Simulation summary

Zn2ZrTiSn2O10 in Cm was studied in HSE06 hybrid DFT, where its density equals 5.411 g/cm³, its mean distance to the nearest neighbour equals 1.964 Å, its lattice constant a equals 10.18 Å, its lattice constant b equals 3.878 Å, its lattice constant c equals 10.38 Å and its β of the conventional cell equals 91.38 °.
Within DFT (PBEsol), the point defect Va_Mg[0] in Mg2ZrO4 in C2/m (supercell size: 42 atoms) is found to have a net spin moment of the cell of 2 μB and a largest spin moment on one atom of 0.417 μB.
Within PET-OMAD-S (machine-learned potential), the point defect Va_As[0] in Pd5AuAs in P4/mmm (vs. pure elements, 28 atoms/cell) is found to have a formation energy of 3.32 eV.
A sheet of Hf2ZrS4Se2 was studied in HSE06 hybrid DFT, where its ionization potential equals 6.75 eV.
Within BEEF-vdW, the Mg3TiNi4(110) surface in P4/mmm (10.5 Å slab) (remark: doubtful: it includes the strain energy of another functional's geometry) is found to have a surface energy of 1.39 J/m².
Within r2SCAN meta-GGA, the Fe2Ir(001) surface in C2/m (11.7 Å slab) is found to have a calculated band gap of 0.00 eV.
the TaW2Mo(010) surface in Immm (6.7 Å slab) was studied in HSE06 hybrid DFT (remark: doubtful: it includes the strain energy of another functional's geometry), where its surface energy equals 3.63 J/m².
Within DFT (PBEsol), the point defect Va_Sc[0] (site 1 of 2) in Sc2InN3 in C2/c (supercell size: 36 atoms) (remark: doubtful: the moment doesn't fit the electron count, so bands are partly filled on this k-mesh) is found to have a calculated widest gap near the Fermi level of 1.555 eV and a calculated gap between filled and empty levels of 0.000 eV.